Br-adsorbed Nb(110) (θ = 9.8 Br/nm², initially adsorbate-free surface), 0.92 nm² cell; r2SCAN+rVV10 (remark: from a provisional projection); mean Br-Nb ICOHP (added Br bonded to 3 Nb): -2.16 eV; mean Br-Nb bond order ICOBI (added Br bonded to 3 Nb): 0.34